Calculated properties

V7Ru in Im-3m, No. 229, neutral vanadium antisite on the Ru site, 32-atom cell, Ru-rich / optB88-vdW (remark: doubtful: it includes the strain energy of another functional's geometry) / defect formation energy 1.35 eV
Ba7Au2In2 in C2/m, neutral Ba vacancy (site 1 of 3), 33-atom cell, from the pure elements / r2SCAN / defect formation energy 1.46 eV